First-principles data

Within GGA-PBEsol, rutile-type TiO<sub>2</sub> with 1 Ta on the Ti sublattice and 1 N on the O sublattice per 16-formula-unit cell (lowest in energy of the arrangements tried, relaxed to σ<sub>ij</sub> = 0, Cm space group, indexed on the ideal rutile cell with a ≤ b) (remark: the same calculation in PBEsol on the r2SCAN+rVV10 structure missed its lab check) is found to have an optical permittivity along a of 7.28, an optical permittivity along b of 7.28 and an optical permittivity along c of 8.74.

Within DFT-LDA, Sc-doped rutile TiO<sub>2</sub> with 2 Sc replacing Ti and 1 O vacancy per 8 formula units (most stable candidate in the search, (101) layer of P1 symmetry locked in plane to the MoO<sub>2</sub> lattice, rutile prototype axes) (remark: the same calculation in PBEsol on the r2SCAN+rVV10 structure missed its lab check) is found to have an optical permittivity along a of 5.55, an optical permittivity along b of 5.82 and an optical permittivity along c of 6.49.